DFT results

r2SCAN meta-GGA run on RuCoNi (I4mm), in the FeCoNi lattice finished: DOS within ~0.2 eV of E_F = 1.048 states/eV per atom, average Fermi velocity = 3.754 10⁵ m/s, spin polarization near the Fermi level = -17.32 %